AgNCO (space group P2_1/m, No. 11), As(N) center, on 1 of 8 sublattice sites; rVV10; computed widest gap near the Fermi level: 2.439 eV; computed gap between filled and empty levels: 2.439 eV